DFT results

LDA on r2SCAN+rVV10 geometries run on t-HfO2 (001) slab in vacuum (P42/nmc, 6 cation layers), indexed to lattice parameters 3.6, 3.6 and 5.2 Å, peroxo groups on both faces, from 1 added O per 25 Å² cell on each (remark: not checked against measurements; the bare film is only metastable; it may have no barrier to the lower form; only metastable) finished: oxygen adsorption energy E_ads per adatom in the peroxo configuration, with respect to the clean film and O2 (exothermic if negative) = -0.388 eV
r2SCAN on r2SCAN+rVV10 geometries run on isolated slab with 8 metal-atom layers built from bulk ferroelectric Pca21 Hf0.5Zr0.5O2 in the (011) orientation, spontaneous polarization along c, Hf/Zr/Hf/Zr plane sequence, top and bottom surfaces each with 3 HCl added per 37 Å² (remark: not checked against measurements; includes the effect of the field from its faces' net charge; the bare film is only metastable; it may have no barrier to the lower form; only metastable) finished: binding energy per adsorbed HCl relative to the pristine film (negative for favorable binding) = -1.432 eV
r2SCAN+rVV10 run on isolated slab with 10 metal-atom layers built from bulk ferroelectric Pca21 ZrO2 in the (111) orientation, polar direction c, 46 Å² surface cell with 1 F⁻ attached to the positive face and 1 O exchanged for F on the negative face (remark: not checked against measurements; the bare film is only metastable) finished: ΔE_rxn per surface charge pair for bare slab + HF → modified slab + H2O = -4.264 eV, shift in bulk-based ionization potential from the bare-slab value (averaged over both surfaces) = -0.15 eV